Simulation summary

[r2SCAN+rVV10] wurtzite CoO(0001) with 5.7 bridging OH per nm² (a model of cobalt's native oxide), carrying the product of Ru(dmbd)(CO)3 → Ru(dmbd)(CO)2* + CO, H2 adsorbed, 1.40 nm² cell (remark: not checked against measurements): molecular adsorption energy (negative if bound) = -0.12 eV
[r2SCAN+rVV10] bare W(110), HfCl4 adsorbed on a full inhibitor layer of (tert-butyl)(dimethylamino)dimethylsilane (bound by SiMe2(tBu)(NMe2) → SiC8H20N* + ½ H2; 2.0 per nm²), less one molecule per cell,, 1.48 nm² cell (remark: not checked against measurements): molecular adsorption energy (negative if bound) = -3.41 eV
[r2SCAN+rVV10] clean (100)-oriented TiN surface, MoCl5 adsorbed on a full inhibitor layer of 2,2,6,6-tetramethyl-3,5-heptanedione (enol) (bound by Hthd → C11H19O2* + ½ H2; 1.7 per nm²), less one molecule per cell,, 1.78 nm² cell (remark: not checked against measurements; its electronic state is in doubt): molecular adsorption energy (negative if bound) = -6.71 eV
[rev-vdW-DF2//r2SCAN+rVV10] amorphous HfO₂ film surface with an areal OH density of 6.7/nm², HfCl4 adsorbed on a full inhibitor layer of HCOOH (bound by HCOOH + OH* → CHO2* + H2O; 6.7 per nm²), 1.19 nm² cell (remark: not checked against measurements; one patch of a glass that a learned potential made): molecular adsorption energy (negative if bound) = -1.03 eV
[rev-vdW-DF2//r2SCAN+rVV10] bare Ru(0001), bis(ethylcyclopentadienyl)ruthenium adsorbed on a full inhibitor layer of butylsilane (bound by SiH3(nBu) → SiC4H10* + H2; 6.3 per nm²), less one molecule per cell,, 1.57 nm² cell (remark: not checked against measurements; the reference layer relaxed to a lower form): molecular adsorption energy (negative if bound) = -0.59 eV
[optB88-vdW//r2SCAN+rVV10] amorphous SiO₂ film surface with an areal OH density of 4.1/nm², HfCl4 adsorbed on a full inhibitor layer of phenol (bound by phenol + OH* → C6H5O* + H2O; 4.1 per nm²), less one molecule per cell,, 1.45 nm² cell (remark: not checked against measurements; one patch of a glass that a learned potential made; the slab has a lower form): molecular adsorption energy (negative if bound) = -0.75 eV
[r2SCAN+rVV10] clean Cu(111), (cyclopentadienyl)trimethoxohafnium adsorbed on a full inhibitor layer of butanethiol (bound by BuSH → C4H9S* + ½ H2; 6.1 per nm²), less one molecule per cell,, 1.48 nm² cell (remark: not checked against measurements): molecular adsorption energy (negative if bound) = -0.83 eV
[r2SCAN+rVV10] H-terminated Si₀.₅Ge₀.₅(100)-(2×1) (one H per dimer atom), tricarbonyl(2,3-dimethylbutadiene)ruthenium adsorbed, 1.22 nm² cell (remark: not checked against measurements; one random arrangement of the alloy): molecular adsorption energy (negative if bound) = -0.57 eV
[rev-vdW-DF2//r2SCAN+rVV10] Mo(110) + (2×1)-O(3-fold hollow) at θ = 1/2, tricarbonyl(trimethylenemethane)ruthenium adsorbed on a full inhibitor layer of (dimethylamino)trimethylsilane (bound by SiMe3(NMe2) → SiC3H9* + C2H6N*; 1.1 per nm²), 1.82 nm² cell (remark: not checked against measurements): molecular adsorption energy (negative if bound) = -0.55 eV
[rev-vdW-DF2//r2SCAN+rVV10] a-Si₃N₄ with an areal density of 4.3 per nm² for NH₂ and 4.3 per nm² for NH, HfCl4 adsorbed on a full inhibitor layer of phenol (bound by phenol → C6H5O* + H*; 1.7 per nm²), less one molecule per cell,, 1.16 nm² cell (remark: not checked against measurements; one patch of a glass that a learned potential made; the slab has a lower form): molecular adsorption energy (negative if bound) = -1.77 eV
[optB88-vdW//r2SCAN+rVV10] clean amorphous Al₂O₃, tetrakis(tert-butoxo)hafnium adsorbed, 1.11 nm² cell (remark: not checked against measurements; crowded by its periodic images; one patch of a glass that a learned potential made): molecular adsorption energy (negative if bound) = -4.00 eV
[r2SCAN+rVV10] clean (110)-oriented NiAl surface, HfCl4 adsorbed on a full inhibitor layer of butanethiol (bound by BuSH → C4H9S* + ½ H2; 6.5 per nm²), 0.92 nm² cell (remark: not checked against measurements): molecular adsorption energy (negative if bound) = -0.33 eV